Calculated properties

A neutral titanium-on-molybdenum antisite in Mn4 Mo1 Ti1 (space group F-43m, no. 216) (24-atom cell) was studied in rSCAN, where its DOS near E_F (about ±0.4 eV) equals 1.362 states/eV per atom.

Within GGA-PBEsol, a neutral titanium vacancy defect (site 3 of 3) in Al9 Mo3 Ti4 (space group P4/mmm, no. 123) (32-atom cell) is found to have a DOS near E_F (about ±0.4 eV) of 0.633 states/eV per atom.

Within SOGGA11, La2 O2 Zn1 (space group I4/mmm, no. 139) is found to have a DOS near E_F (about ±0.4 eV) of 0.587 states/eV per atom.

Sn2SiGe3 (space group I-4m2) was studied in optPBE-vdW, where its DOS near E_F (about ±0.4 eV) equals 0.060 states/eV per atom.

Within rVV10, TaSn3S4Se4 (space group Pm) is found to have a DOS near E_F (about ±0.4 eV) of 0.268 states/eV per atom.

Mo2 Se8 Ta1 Ti1 (space group Pmm2, no. 25) was studied in MS-PBEl, where its DOS near E_F (about ±0.4 eV) equals 0.552 states/eV per atom.

Within AM05, As6 La1 Y5 (space group C2/m, no. 12) is found to have a DOS near E_F (about ±0.4 eV) of 0.135 states/eV per atom.

Within r²SCAN, a neutral niobium-on-hafnium antisite (site 2 of 2) in ordered Hf1.5Zr0.5NbN3 (space group P-6m2, no. 187) (48-atom cell) is found to have a DOS near E_F (about ±0.4 eV) of 0.356 states/eV per atom.

A neutral chlorine vacancy defect in Cl1 H1 Sc1 (space group R-3m, no. 166) (24-atom cell) was studied in r2SCAN+D3(BJ), where its DOS near E_F (about ±0.4 eV) equals 0.200 states/eV per atom.

Within GGA-PBEsol, iron at the palladium position in Al2 Cu2 Ir1 Pd1 Ti2 (space group P-4m2, no. 115) (1 in 4) is found to have a DOS near E_F (about ±0.4 eV) of 0.595 states/eV per atom.

Manganese at the iridium position in Ca1 Ir2 Nb2 (space group I4/mmm, no. 139) (1 in 10) was studied in TM, where its DOS near E_F (about ±0.4 eV) equals 0.527 states/eV per atom.

Hf3TiMo2C4N2 (space group C2) was studied in TM, where its DOS near E_F (about ±0.4 eV) equals 0.351 states/eV per atom.